GGA-PBEsol predicts that Cd4HgZnTe6 (space group P3m1) ([0001] axis strained uniaxially by +1%) has a V/N of 33.4 Å^3/atom. PET-OMAD-S (machine-learned potential) gives GaAl5SbAs5 (space group Pmm2) a V/N of 23.8 Å^3/atom. GGA-PBEsol predicts that Ba2Ag4InSn3 (space group P-4m2) has a V/N of 25.8 Å^3/atom. r²SCAN gives Cu4P3Te4 (space group P-1) a V/N of 22.9 Å^3/atom. PET-OMat-S (machine-learned potential) gives VFeGa (space group I4mm) a V/N of 12.8 Å^3/atom. GGA-PBEsol predicts that SnGeSc4Se8 (space group R3m) has a V/N of 25.8 Å^3/atom. GGA-PBEsol gives SrPb2SnTe3S (space group Pm) ([100] axis strained uniaxially by -1%) a V/N of 32.0 Å^3/atom. SevenNet-0 (machine-learned potential) gives ordered Mg0.5Zn0.5Se (space group P4/mmm) a V/N of 20.3 Å^3/atom. GGA-PBEsol predicts that Ni2CoCuIn2 (space group P3m1) has a V/N of 13.4 Å^3/atom. PET-OMat-S (machine-learned potential) gives Ca2CuGe2 (space group C2/m) (+1% uniaxial strain along [100]) a V/N of 21.7 Å^3/atom. PET-OMAD-S (machine-learned potential) predicts that Cu3In2Sb (space group Amm2) has a V/N of 18.1 Å^3/atom. BEEF-vdW gives Ge6Se5Te (space group C2/m) a V/N of 25.3 Å^3/atom. PET-OMAD-S (machine-learned potential) gives In5GaP6 (space group P3m1) a V/N of 24.5 Å^3/atom. MACE-MPA-0 (machine-learned potential) predicts that TaZn3 (space group I4/mmm) has a V/N of 15.4 Å^3/atom. MACE-MPA-0 (machine-learned potential) predicts that Cu2HgSiSeTe3 (space group Cm) (+1% biaxial strain in the (100) plane) has a V/N of 28.0 Å^3/atom. GGA-PBEsol predicts that Ba2IrZnO6 (space group Fm-3m) has a V/N of 13.1 Å^3/atom.